formula, functional, remark, "dTS(Hf-C), breaking bond [angstrom]", "magnitude of the imaginary vibrational wavenumber at the saddle point, slab kept rigid [cm^-1]", net Bader charge of the adsorbate at the transition state [e], E_ZPE(TS) − E_ZPE(IS) [eV]
the reaction Hf(MeCp)* → Hf* + (MeCp)* on Hf/N-terminated HfN(100), rev-vdW-DF2, DFT didn't follow the whole path, 3.24, 56, -0.48, -0.08